Calculated properties

Ge (germanium), complex of substitutional silicon and substitutional nitrogen (Si_Ge–N_Ge), minimum-energy configuration at every charge state by DFT-HSE06 -> transition level ε(0/−1) measured from the VBM 0.29 eV, pressure coefficient of ε(0/-1) − E_V -11 meV/GPa, linear pressure coefficient of E_CBM − ε(0/-1) 62 meV/GPa
amorphous In2O3, In atom (with a share of the trapped electrons; neighbours O at 2.12, 2.19, 2.26, 2.36 and 2.52 Å; nearest metal In at 3.26 Å; 2.86 Å from the defect) at interstitial H (charge -1; as a hydroxyl; nearest metals In at 2.5 Å, In at 2.7 Å, In at 2.9 Å, In at 2.9 Å and In at 3.1 Å) by LAK ΔSCF on r2SCAN geometries (remark: not checked against measurements; a learned potential made the glass; the structure isn't a minimum in HSE06; it may ionize in a larger cell; metals trap two of the electrons, and in HSE06 such forms are almost never as stable as charge +1; without the cell's charged background, about 0.2 eV higher per unit of positive charge) -> In 3d chemical shift in binding energy, referenced to the average of all In sites in the defect-free film -0.84 eV
amorphous InGaZnO_x (In/Ga/Zn molar ratio 4/1/1), O atom (of a hydroxyl; neighbours Ga at 2.12 Å (which has 5 O), In at 2.19 Å (6 O), In at 2.29 Å (6 O); H at 0.986 Å; 0.99 Å from the defect) at interstitial H (charge +1; as a hydroxyl; nearest metals Ga at 2.7 Å, Ga at 2.7 Å, In at 2.8 Å, In at 2.8 Å and In at 3.0 Å) by HSE06 ΔSCF on r2SCAN geometries (remark: a learned potential made the glass; without the cell's charged background, about 0.2 eV higher per unit of positive charge) -> O 1s chemical shift in binding energy, referenced to the average of all O sites in the defect-free film 1.09 eV
amorphous InGaZnO_x (In/Ga/Zn molar ratio 1/1/2), O atom (bonded to 2 Ga and 1 Zn; 3.54 Å from the defect) at an O vacancy with one H 2.2 Å away (charge -1; as H on metal; the missing O was bonded to 2 Ga and 1 Zn; the metals nearest to the vacant site are Ga at 1.6 Å, Zn at 1.7 Å, Ga at 2.7 Å, Zn at 3.1 Å and Zn at 3.2 Å) by HSE06 on r2SCAN geometries (remark: such values missed their lab check; a learned potential made the glass; metals trap two of the electrons, and in HSE06 such forms are almost never as stable as charge +1; includes a lasting rearrangement of the glass) -> nuclear quadrupole coupling constant C_Q of ¹⁷O 5.38 MHz
Si3Ge (P-4m2) with As on 0.521% of the Si sites (1.9×10²⁰ cm⁻³), ordered alloy, periodic array of neutral dopants, site beside 2 Si and 2 Ge, at the undoped r2SCAN lattice, site symmetry mm2, no spin-orbit coupling by TASK on r2SCAN geometries (remark: the same calculation in HSE06 missed its lab check; another form is close in energy, and other methods may prefer it; the sampled k-points may miss some valleys) -> optical mass m_opt with the donors replaced by host atoms and jellium at the same free-electron count 0.445 mₑ, Drude plasma frequency of the pristine host with the same electron concentration and a uniform compensating background 0.764 eV
reaction Ir(MeCp)(cod)* → Ir(cyclo[C(CH2)CHCHCHCH])(cod)* + H* on Ir(111) precovered with 5.6 NH per nm², 1.61 nm² cell, cod: 1,5-cyclooctadiene by r2SCAN+rVV10//rev-vdW-DF2 (remark: the same calculation in rev-vdW-DF2 missed its lab check on clean surfaces' barriers; the layer has a lower arrangement that the search missed; the barrier may be too high, as the path starts above the reactants' lowest state; the search may have missed a lower arrangement of the layer; any barrier to entering the layer is left out) -> transition-state energy relative to the gas-phase reactant -0.22 eV
wurtzite GaN with Cr on 16.7% of the cation sites, stress-free, one quasi-random Ga40Cr8N48 cell by r2SCAN+rVV10 -> mean Bader net atomic charge on gallium 1.66 e, mean Bader net atomic charge on chromium 1.57 e, mean Bader net atomic charge on nitrogen -1.65 e
the aqueous oxidation of the Si-Si bond of SiH(SiH3)2-SiH3 (a cluster model of silicon) by HO2⁻, 6 further explicit waters, etchant at 1 mol/L, multistep oxidation by ωB97M-V/C-PCM//B3LYP-D4 (remark: this method missed its lab check) -> ΔG_RC relative to isolated reactants (T = 25 °C) 30.3 kJ/mol, relative Gibbs energy of TS1 (Si-O formation, 25 °C, separated reactants taken as zero) 34.8 kJ/mol, intermediate Gibbs free energy w.r.t. reactants at infinite separation (unbroken bond, 25 °C) 19.5 kJ/mol, ΔG of the second saddle point relative to separated reactants, 2 new Si-O bonds, Si-Si and O-O bond rupture, 25 °C 55.7 kJ/mol, ΔG_PC relative to isolated reactants (T = 25 °C) -481.0 kJ/mol
monoclinic ZrO2(010) sandwiched between TiN(001) electrodes with an excess of 5.5 O atoms/nm², N atom (bonded to 4 Ti at 1.99 to 2.19 Å; 3.6 Å from the defect's centre; in the electrode's outer plane) at interstitial O (2.5 Å into the monoclinic ZrO2(010) from the electrode's outer plane) in a stack by LAK ΔSCF on r2SCAN geometries (remark: atoms' shifts narrowly missed their lab check; one small model of the interface; includes a wider rearrangement of the stack; atoms move off their sites) -> ΔBE (N 1s, same atom, with defect minus without) -0.51 eV
SiO2 (amorphous, OH coverage 4.1 nm⁻²), reaction O-H* + O-Al(OMe)2* → (O)2Al(OMe)* + MeOH (later ligand exchange; following O-H* + Al(OMe)3 → O-Al(OMe)2* + MeOH; the grafted Al is bonded to one O and one OH of the surface), in-plane supercell area of 1.45 nm² by rev-vdW-DF2//r2SCAN+rVV10 (remark: not checked against measurements; one patch of a glass that a learned potential made) -> ΔE_rxn (to separated products) 1.53 eV, reaction energy to the separated products, at the best site found 1.27 eV, energy change to the adsorbed products, before desorption -0.11 eV, energy change on desorption of the product molecule (adsorbed → gas) 1.64 eV
reaction Rh(C2H4)2(Cp)* → Rh(C2H4)(Cp)* + C2H4* on Rh(211) precovered with 7.9 NH per nm², in-plane cell area 1.78 nm² by harmonic transition-state theory on optB88-vdW//rev-vdW-DF2 (remark: the same calculation in rev-vdW-DF2 missed its lab check on clean surfaces' barriers; the layer rearranges into a higher form than its reference, and a lower one may exist; any barrier to entering the layer is left out; may be too fast, as any rise to the separated fragments isn't counted) -> log10 of the reactive sticking coefficient at 300 °C, neglecting site blocking by the layer -6.7
interstitial In atom in the vicinity of the a-HfO2/a-In3GaZn2O8 interface, 0.7 Å from interface 1 on the amorphous In3GaZn2O8 side, 5 O neighbours at q = +3, 1 Hf, 3 O and 1 Zn neighbours at q = +1 by DFT-r2SCAN (remark: one site in one model; shallow levels aren't counted) -> only stable charge state within the gap of amorphous In3GaZn2O8 3 e
C-type yttria, complex of an oxygen vacancy defect and zirconium at the yttrium position (Vac_O–Zr_Y), charge 0, spin 1/2, on the Y site with 6 O at a mean 2.28 Å, about C1 symmetry, nucleus: Y with 5 O at 2.26 to 2.32 Å, 3.75 Å from the atom with the most spin by DFT-HSE06 -> ∫(ρ↑ − ρ↓) dV over the atom's Voronoi cell 0.152 electrons, s-orbital spin population in the atom's PAW sphere 0.013 electrons, N_p↑ − N_p↓ in the atom's PAW sphere 0.027 electrons, d-orbital spin population in the atom's PAW sphere 0.048 electrons, f-projected spin magnetization within the atom's PAW sphere 0.001 electrons
NbC in Fm-3m, interstitial Na by DFT-r2SCAN (remark: not checked against measurements; it pushes an atom of C off its site) -> heat of solution of Na from bulk sodium 9.35 eV
amorphous InGaZnO_x (In/Ga/Zn molar ratio 2/3/1), O atom (bonded to 1 In and 2 Ga; 3.67 Å from the defect) at interstitial H (charge -1; as a hydroxyl; nearest metals Ga at 2.4 Å, Ga at 2.8 Å, Zn at 2.8 Å, In at 2.9 Å and In at 3.1 Å) by HSE06 on r2SCAN geometries (remark: such values missed their lab check; a learned potential made the glass; it may ionize in a larger cell; metals trap two of the electrons, and in HSE06 such forms are almost never as stable as charge +1; includes a lasting rearrangement of the glass) -> nuclear quadrupole coupling constant C_Q of ¹⁷O 5.43 MHz
polar orthorhombic (Pca21) HfO2 with Al on 3.12% of the cation sites and H on 1.56% of the anion sites, at zero stress, one Hf31AlO63H SQS realization, spatially uniform switching, roles of polar and spacer layers exchanged by r2SCAN+rVV10 -> mean anion displacement between the two polarization states, relative to the cations 0.544 Å, effective charge per anion over the polarisation reversal path -1.94 e
bare AlN(10-10), ordered monolayer of the amine C8H19N (R-NH2 → RNH2*, R = octyl), 2.59 molecules per nm², 2 per cell by rev-vdW-DF2 (remark: this kind of calculation missed its lab check; protons moved, so the layer isn't quite the equation's product) -> film thickness from the topmost atom of the uncoated substrate to the topmost atom of the monolayer, ignoring hydrogen 6.6 Å
amorphous SiO_x network with stoichiometry x = 1.5 (represented by Si44O66), one NH3 molecule, diffusion bottleneck in a single cell, its center 2.77 Å from the closest atom of the guest-free glass, closest contact d(H–O) = 2.32 Å by r2SCAN on r2SCAN+rVV10 geometries (remark: not checked against measurements; the glass is a bond-switching model; for the intact gas, which may also react with the glass; the gas only turns or shifts at the saddle; one of the path's saddles is unconfirmed, so the barrier may be too low) -> activation energy for permeation, from the gas phase to the top of the easiest path through the glass 0.22 eV, diffusion barrier (highest point on the lowest-barrier path through the glass, relative to the lowest-energy site) 0.71 eV
C in Fd-3m, Mg on C's site next to interstitial H, charge 0, spin 1/2, about Cs symmetry, nucleus: C with 4 C at 1.50 to 1.55 Å, 2.33 Å from the atom with the most spin, mean of 2 alike by DFT-HSE06 -> principal ¹³C hyperfine coupling constant of smallest magnitude 10.8 MHz, A(¹³C) principal value (second largest in magnitude) 11.1 MHz, ¹³C hyperfine principal value A_zz (largest in magnitude) 19.2 MHz, core-polarization correction to the ¹³C Fermi-contact hyperfine coupling -2.56 MHz
clean, 2×1-reconstructed (001) face of silicon, band of the wag of AsH2 bonded to Si (mixed with the antisymmetric Si-C stretch of CH bonded to three Si; skeletal bend at CH bonded to three Si; one mode per cell) at the reacting site after the step AsH3(g) → AsH2* + H* (at the two atoms of one dimer (bare Si and bare C)), in-plane cell area of 2.4 nm² by DFT-PBEsol (remark: not checked against measurements; the product may have lower forms; less sure, as it couples to atoms that were held; rough, from few k-points) -> IR intensity per cell summed over both in-plane directions 10 km/mol
ordered Hf0.5Zr0.5O2 in #7, complex of a hydrogen interstitial defect and a hydrogen interstitial defect (H_i–H_i), polar orthorhombic phase, Hf and Zr in alternate (001) planes, charge -2, C1 symmetry, local vibrational mode: the 5th highest of 6, shared by the defect's H and H by DFT-r2SCAN -> E_kin(atom)/E_kin(mode) for the defect H farther from its nearest Zr 0.70, fraction of the mode's kinetic energy on the defect H atom that is closer to its nearest Zr 0.26
TiN(100) with W in place of one N atom 2.1 Å below the surface, off-site relaxation of W by rev-vdW-DF2 (remark: run without spin, though it may be magnetic; metastable, as a structure with a displaced host atom lies over 1 eV lower) -> W z-coordinate relative to the top atoms of the clean slab (positive towards vacuum) -2.52 Å, off-center displacement of W 0.82 Å, r(W–nearest Ti) 2.23 Å, r(W–nearest N) 2.32 Å, W Bader charge -0.48 e, max. host atom displacement 0.55 Å
Ta(CH3O)4(HCHO) + HF abstraction channel of the gas-phase F + Ta(CH3O)5 reaction by ωB97M-V//ωB97X-D3(BJ) (remark: this method missed its lab check on transition metals' reaction enthalpies) -> enthalpy change from reactants to products at 298 K -169.9 kJ/mol, ΔG_r at 1 bar and 100 °C -178.3 kJ/mol, ΔG_r at 1 bar and 200 °C -180.8 kJ/mol, ΔG_r at 1 bar and 300 °C -183.4 kJ/mol, ΔG_r at 1 bar and 400 °C -186.1 kJ/mol
GeSe with an amorphous structure, one N2 molecule by r2SCAN+rVV10 (remark: not checked against measurements; a learned potential made the glass) -> E_sol (most stable site, vs. free gas, < 0 if bound, median of 5 cells) 0.22 eV, zero-point-corrected solution energy at the lowest-energy site (gas-phase reference, negative when bound, median over 5 cells) 0.26 eV
gas-phase insertion reaction of SiF2 with VCl4 giving V(SiClF2)Cl3 by transition-state theory with Eckart tunneling on ωB97M-V//ωB97X-D3(BJ) (remark: this method missed its lab check on rates; overstated, as the saddle lies below the reactants; may be far slower at low pressure) -> log₁₀ reaction probability per collision (100 °C, high-pressure limit) -4.0, log₁₀ reaction probability per collision (200 °C, high-pressure limit) -4.1, log₁₀ reaction probability per collision (300 °C, high-pressure limit) -4.2, log₁₀ reaction probability per collision (400 °C, high-pressure limit) -4.2
H3PO4-aided breaking of the Si-H bond of Si(OH)3-H by H2O under aqueous conditions, 1 M etchant, 3 more waters treated explicitly, associative channel by ωB97M-V/C-PCM//B3LYP-D4 (remark: this method missed its lab check; the change with temperature is unreliable) -> log10 of the Eyring rate constant per bond (s⁻¹) at 80 °C and 1 M etchant -4.9, log10 of the Eyring rate constant per bond (s⁻¹) at 160 °C and 1 M etchant -3.5
InGaZnO4 (amorphous, 6.9 surface OH per nm²), O atom (in C2H6GaO; bonded to H and Ga, and to Ga of the surface; donating an H bond to O) of the adsorbed product of the step O-GaEt2* + H2O → O-GaEt(OH)* + C2H6 (earlier: GaEt3 binds at O-H and loses Et as C2H6), coverage 0.86 × 10¹⁴ cm⁻² by r2SCAN on r2SCAN+rVV10 geometries (remark: one small patch, and a learned potential made the glass; the surface is metastable, as it has a lower form; the product may have lower forms) -> ground-state QTAIM charge of O -1.42 e, final-state Bader charge of O, including the core-hole charge -0.88 e, screening electrons gained by the adsorbate with the core hole (Bader count, which overstates charge transfer) 0.26
m-hafnia, complex of an oxygen vacancy defect and barium at the hafnium position (Vac_O–Ba_Hf), O site, CN = 3 (Hf), d_avg = 2.08 Å, M = 1 μB (q = +1), 0 μB (q = 0) by DD-r2SCAN (remark: one charge is never the lowest (negative U); the host also self-traps holes; such values missed their lab check) -> E_opt (vertical), hole photoionization to the valence band from charge +1 2.58 eV
InAs (indium(III) arsenide) in #216, under [100] uniaxial compressive stress by DFT-r2SCAN -> relative volume change at 0.8% compressive strain -0.2 %, relative volume change at 2% compressive strain -0.6 %, relative volume change at 4% compressive strain -1.1 %, relative volume change at 6% compressive strain -1.7 %, relative volume change at 8% compressive strain -2.2 %, relative volume change at 10% compressive strain -2.8 %
pre-reaction complex of the gas-phase protolysis IrCl3 + (CH3)3CNH2 → Ir((CH3)3CNH)Cl2 + HCl, triplet state by ωB97X-D3(BJ) -> entropy with respect to the infinitely separated reactants (298 K, 1 bar) -183.8 J/(mol K), Σq_Hirshfeld (atoms of reactant 1) -0.34 e, net spin population on the first reactant fragment 1.97
indium gallium oxide (amorphous, 1 In per 5 Ga), Ga atom (neighbours O at 1.79, 1.85, 1.86 and 1.96 Å; nearest metal Ga at 2.90 Å; 1.8 Å from the defect) at an O vacancy (charge +2; the missing O was bonded to 3 Ga; nearest metals Ga at 1.8 Å, Ga at 2.0 Å, Ga at 2.3 Å, Ga at 2.5 Å and Ga at 3.2 Å) by LAK ΔSCF on r2SCAN geometries (remark: not checked against measurements; a learned potential made the glass; includes a lasting rearrangement of the glass; without the cell's charged background, about 0.2 eV higher per unit of positive charge) -> Ga 2p chemical shift in binding energy, referenced to the average of all Ga sites in the defect-free film 0.49 eV
Ti-site Pd in amorphous TiB2, sample mean, one value per site by RPBE on r2SCAN geometries (remark: not checked against measurements; a learned potential made the glass; some hops differ from the host atom's; sites were chosen for an easy hop of the host's atom) -> E_bind to an adjacent Ti vacancy (> 0 for attraction) 0.05 eV